r2SCAN+rVV10 run on a free-standing (100) film of 8 cation layers cut from rock salt (Fm-3m) AlN, 2×2 cell, with 2 HF taken up on each face per 32 Å² cell (remark: not checked against measurements; it may have no barrier to the lower form; only metastable) finished: cation Bader charge averaged over cation layer 1 on both sides (layer 1 = outermost) = 2.47 e, cation Bader charge averaged over cation layer 2 on both sides (layer 1 = outermost) = 2.47 e, cation Bader charge averaged over cation layer 3 on both sides (layer 1 = outermost) = 2.47 e, cation Bader charge averaged over cation layer 4 on both sides (layer 1 = outermost) = 2.47 e